Calculated properties

Task: estimate the r²SCAN ΔSCF on r²SCAN+rVV10 geometries result for an F atom (bonded to Ta, and to Al of the surface) of intact adsorbed TaF5 on amorphous Al<sub>2</sub>O<sub>3</sub> bearing 7.2 OH groups per square nanometer (coverage 0.90 per nm²) (remark: its lab check passed, but had no case like this; one small patch, and a learned potential made the glass; the surface is metastable, as it has a lower form; a bond of the surface opens).
Answer: binding energy E<sub>b</sub> of the fluorine 1s level with respect to the vacuum level of the surface without adsorbates (calibrated to one measured line) 690.22 eV

Task: estimate the r²SCAN ΔSCF on HSE06 geometries result for an added F atom (bonded to 1 Si at 1.64 Å; 0.9 Å into the Si from the interface) at a Si dangling bond (backed by three Si, a centre of the Pb family) with added F (charge 0; 0.9 Å into the Si from the interface) in a stack of (001)Si/Si<sub>4</sub>O<sub>5</sub>N<sub>2</sub> structure (remark: atoms' shifts narrowly missed their lab check; one small model of the interface).
Answer: F 1s core-level binding energy referenced to the Si VBM, calibrated against one measured line 685.20 eV

Task: estimate the PBEsol ΔSCF on r²SCAN+rVV10 geometries result for an F atom (in F5Mo; bonded to Mo; F-Mo 1.90 Å; one of 4 alike) of the adsorbed product of the step N-H* + MoF6 → N-MoF5* + HF on β-Si<sub>3</sub>N<sub>4</sub>(0001) (6.0 NH<sub>2</sub>/nm², 6.0 NH/nm²) (coverage 0.67 per nm²) (remark: its lab check passed, but had no case like this; the product may have lower forms).
Answer: binding energy E<sub>b</sub> of the fluorine 1s level with respect to the vacuum level of the surface without adsorbates (calibrated to one measured line) 687.91 eV

Task: estimate the HSE06 ΔSCF on r²SCAN+rVV10 geometries result for an F atom (in F5W; bonded to W, and to Hf of the surface; F-W 2.10 Å, F-surface Hf 2.13 Å; one of 2 alike) of the adsorbed product of the step O-H* + WF6 → O-WF5* + HF on hydroxylated monoclinic HfO2(-111), with 2.3 terminal OH and 2.3 bridging OH per nm² (coverage 0.76 per nm²) (remark: its lab check passed, but had no case like this; the product may have lower forms).
Answer: binding energy E<sub>b</sub> of the fluorine 1s level with respect to the vacuum level of the surface without adsorbates (calibrated to one measured line) 689.84 eV

Task: estimate the r²SCAN ΔSCF on r²SCAN+rVV10 geometries result for an F atom (in C4F5; bonded to C; F-C 1.30 Å) of reacted hexafluorobutadiene (split into C5H3F5 (with CH3 from the slab, with no bond to the surface) and F (on Si)) on CH<sub>3</sub>-functionalized a-SiO<sub>2</sub> with 4.1 Si-CH<sub>3</sub> sites per nm² (coverage 0.69 per nm²) (remark: its lab check passed, but had no case like this; one small patch, and a learned potential made the glass; other products may be lower).
Answer: binding energy E<sub>b</sub> of the fluorine 1s level with respect to the vacuum level of the surface without adsorbates (calibrated to one measured line) 693.60 eV

Task: estimate the r²SCAN ΔSCF on r²SCAN+rVV10 geometries result for an F atom (bonded to C; one of 12 alike) of gaseous bis(hexafluoroacetylacetonato)palladium (Pd(hfac)2) (isolated molecule) (remark: its lab check passed, but lacked some of these elements).
Answer: F 1s photoelectron peak position on a vacuum-referenced binding-energy scale calibrated with one experimental line 694.25 eV, F 1s core-level shift with respect to H-bound F in gaseous HF -0.06 eV, initial-state term of ΔE<sub>B</sub>(F 1s) relative to F attached to H in HF gas 1.71 eV and F 1s core-level shift minus its initial-state part, relative to F bonded to H in gas-phase HF -1.77 eV

Q: What does PBEsol ΔSCF on r²SCAN+rVV10 geometries give for an F atom (bonded to Ti of the surface; one of 4 alike) of reacted SF6 (split into F2S (with no bond to the surface) and 4 × F (on Ti)) on bare TiN(100) (coverage 0.86 per nm²) (remark: its lab check passed, but had no case like this; other products may be lower)?
A: The binding energy E<sub>b</sub> of the fluorine 1s level with respect to the Fermi energy after calibration to one experimental line is 683.72 eV.

Task: estimate the r²SCAN ΔSCF on r²SCAN+rVV10 geometries result for an F atom (bonded to 2 Ru of the surface) of reacted hexafluorobutadiene (split into F (on Ru) and C4F5 (on O and Ru)) on (2×2)-O/Ru(0001) (0.25 ML, hcp hollow) (coverage 0.99 per nm²) (remark: its lab check passed, but had no case like this; other products may be lower).
Answer: binding energy E<sub>b</sub> of the fluorine 1s level with respect to the Fermi energy after calibration to one experimental line 682.88 eV

Task: estimate the PBEsol ΔSCF on r²SCAN+rVV10 geometries result for an F atom (bonded to C; one of 2 alike) of intact adsorbed CF2 on clean Si-Co-Si trilayer-terminated CoSi<sub>2</sub>(111) (coverage 0.91 per nm²) (remark: its lab check passed, but had no case like this; at best metastable, as a reacted form is lower).
Answer: binding energy E<sub>b</sub> of the fluorine 1s level with respect to the Fermi energy after calibration to one experimental line 685.74 eV

Task: estimate the PBEsol ΔSCF on r²SCAN+rVV10 geometries result for an F atom (in C4F6; bonded to C, and to Ta of the surface; one of 2 alike) of reacted octafluorocyclobutane (split into C4F6 (on Ta) and 2 × F (on Ta)) on bare cubic TaN(100), distorted (coverage 0.65 per nm²) (remark: its lab check passed, but had no case like this; the thin slab distorts; the surface is metastable, as it has a lower form; the slab is probably too thin, so it may be 0.4 eV off; other products may be lower).
Answer: binding energy E<sub>b</sub> of the fluorine 1s level with respect to the Fermi energy after calibration to one experimental line 688.22 eV

Q: What does PBEsol ΔSCF on r²SCAN+rVV10 geometries give for an F atom (bonded to Al of the surface; one of 2 alike) of reacted WF6 (split into F4W (on Al and N) and 2 × F (on Al)) on bare, unpassivated (10-10) AlN (coverage 1.08 per nm²) (remark: its lab check passed, but had no case like this; other products may be lower)?
A: The binding energy E<sub>b</sub> of the fluorine 1s level with respect to the vacuum level of the surface without adsorbates (calibrated to one measured line) is 688.78 eV.

Task: estimate the r²SCAN ΔSCF on r²SCAN+rVV10 geometries result for an F atom (bonded to Si of the surface) of reacted NF3 (split into F2N (on Ge) and F (on Si)) on (2×1)-reconstructed Si<sub>0.5</sub>Ge<sub>0.5</sub>(100) with each dimer atom capped by a single H (coverage 0.82 per nm²) (remark: one random arrangement of the alloy; other products may be lower).
Answer: binding energy E<sub>b</sub> of the fluorine 1s level with respect to the vacuum level of the surface without adsorbates (calibrated to one measured line) 690.31 eV

Task: estimate the RPBE ΔSCF on r²SCAN+rVV10 geometries result for an F atom (bonded to C, and to Ru of the surface) of intact adsorbed CF3 on bare RuAl(110) (coverage 1.00 per nm²) (remark: its lab check passed, but had no case like this; at best metastable, as a reacted form is lower).
Answer: binding energy E<sub>b</sub> of the fluorine 1s level with respect to the Fermi energy after calibration to one experimental line 685.41 eV

Task: estimate the HSE06 ΔSCF on r²SCAN+rVV10 geometries result for an F atom (bonded to Si) of gaseous fluorotrimethylsilane (SiMe3F) (isolated molecule).
Answer: F 1s photoelectron peak position on a vacuum-referenced binding-energy scale calibrated with one experimental line 691.78 eV and F 1s core-level shift with respect to H-bound F in gaseous HF -2.53 eV

Task: estimate the RPBE ΔSCF on r²SCAN+rVV10 geometries result for an F atom (bonded to W; one of 6 alike) of gaseous tungsten hexafluoride (WF6) (isolated molecule) (remark: its lab check passed, but lacked some of these elements).
Answer: F 1s photoelectron peak position on a vacuum-referenced binding-energy scale calibrated with one experimental line 693.14 eV and F 1s core-level shift with respect to H-bound F in gaseous HF -1.17 eV

Q: What does PBEsol ΔSCF on r²SCAN+rVV10 geometries give for an F atom (bonded to Si of the surface) of reacted BF3 (split into CH3BF2 (with CH3 from the slab, with no bond to the surface) and F (on Si)) on CH<sub>3</sub>-terminated Si(111) (one CH<sub>3</sub> per surface Si atom) (coverage 0.87 per nm²) (remark: its lab check passed, but had no case like this; other products may be lower)?
A: The binding energy E<sub>b</sub> of the fluorine 1s level with respect to the vacuum level of the surface without adsorbates (calibrated to one measured line) is 689.54 eV.

Q: What does RPBE ΔSCF on r²SCAN+rVV10 geometries give for an F atom (bonded to Si of the surface) of reacted CF2 (split into CF (on Ni and Si) and F (on Si)) on bare (010) surface of NiSi (space group Pnma, b < a and b < c) (coverage 0.89 per nm²) (remark: its lab check passed, but had no case like this; the thin slab distorts; the surface is metastable, as it has a lower form; other products may be lower)?
A: The binding energy E<sub>b</sub> of the fluorine 1s level with respect to the Fermi energy after calibration to one experimental line is 684.91 eV.

Q: What does r²SCAN ΔSCF on r²SCAN+rVV10 geometries give for an F atom (in F5Mo; bonded to Mo, and to W of the surface; one of 4 alike) of the adsorbed product of the step MoF6 → MoF5* + F* on bare W(110) (coverage 0.88 per nm²) (remark: its lab check passed, but had no case like this; the product may have lower forms)?
A: The binding energy E<sub>b</sub> of the fluorine 1s level with respect to the Fermi energy after calibration to one experimental line is 684.07 eV.

Q: What does PBEsol ΔSCF on r²SCAN+rVV10 geometries give for an F atom (bonded to Si; one of 2 alike) of intact adsorbed SiF4 on bare TiSi<sub>2</sub> (001) substrate (C54 phase) (coverage 0.64 per nm²) (remark: its lab check passed, but had no case like this; the thin slab distorts; the surface is metastable, as it has a lower form; a bond of the surface opens)?
A: The binding energy E<sub>b</sub> of the fluorine 1s level with respect to the Fermi energy after calibration to one experimental line is 686.40 eV.

Task: estimate the PBEsol ΔSCF on r²SCAN+rVV10 geometries result for an F atom (bonded to Mo; F-Mo 1.86 Å) of intact adsorbed MoF6 on clean (111) surface of copper (coverage 1.14 per nm²) (remark: its lab check passed, but had no case like this; a charge-transfer final state, so the main line may lie higher).
Answer: binding energy E<sub>b</sub> of the fluorine 1s level with respect to the Fermi energy after calibration to one experimental line 683.34 eV

Task: estimate the r²SCAN ΔSCF on HSE06 geometries result for an added F atom (bonded to 3 Hf at 2.09 to 2.60 Å; 1.6 Å into the amorphous HfO2 from the interface) at an O vacancy with added F (charge -1; 1.6 Å into the amorphous HfO2 from the interface) in a stack of amorphous HfO<sub>2</sub>/amorphous SiO<sub>2</sub> heterostructure (remark: atoms' shifts narrowly missed their lab check; one small model of the interface; includes a wider rearrangement of the stack; atoms move off their sites).
Answer: XPS binding energy of F 1s from the valence-band edge of amorphous HfO<sub>2</sub>, with single-line calibration to experiment 682.96 eV

Task: estimate the r²SCAN ΔSCF on r²SCAN+rVV10 geometries result for an F atom (bonded to Mo, and to In of the surface; one of 2 alike) of intact adsorbed MoF6 on amorphous InGaZnO<sub>4</sub> bearing 6.9 OH groups per square nanometer (coverage 0.86 per nm²) (remark: its lab check passed, but had no case like this; one small patch, and a learned potential made the glass; the surface is metastable, as it has a lower form; at best metastable, as a reacted form is lower; a bond of the surface opens).
Answer: binding energy E<sub>b</sub> of the fluorine 1s level with respect to the vacuum level of the surface without adsorbates (calibrated to one measured line) 689.41 eV

Task: estimate the PBEsol ΔSCF on r²SCAN+rVV10 geometries result for an F atom (bonded to 3 Mo of the surface) of reacted SiF4 (split into F3Si (on Mo) and F (on Mo)) on clean (110) surface of molybdenum (coverage 0.89 per nm²) (remark: its lab check passed, but had no case like this; other products may be lower).
Answer: binding energy E<sub>b</sub> of the fluorine 1s level with respect to the Fermi energy after calibration to one experimental line 684.73 eV

Task: estimate the RPBE ΔSCF on r²SCAN+rVV10 geometries result for an F atom (bonded to 3 Rh of the surface; one of 2 alike) of reacted ClF3 (split into Cl (on Rh) and 3 × F (on Rh)) on clean (111) surface of rhodium (coverage 1.01 per nm²) (remark: its lab check passed, but had no case like this; other products may be lower).
Answer: binding energy E<sub>b</sub> of the fluorine 1s level with respect to the Fermi energy after calibration to one experimental line 682.67 eV

Task: estimate the RPBE ΔSCF on r²SCAN+rVV10 geometries result for an F atom (bonded to 2 Al of the surface) of reacted CF2 (split into CF (on Al and Ni) and F (on Al)) on bare, unpassivated (110) NiAl (coverage 1.08 per nm²) (remark: its lab check passed, but had no case like this; other products may be lower).
Answer: binding energy E<sub>b</sub> of the fluorine 1s level with respect to the Fermi energy after calibration to one experimental line 684.77 eV